Calculations on Ta₂MoPt₅ [No. 65] with PET-OMAD-S (machine-learned potential) yield a mixing energy relative to Mo₃Pt₅ and Ta₃Pt₅ in the Cmmm structure of -105.2 meV per atom.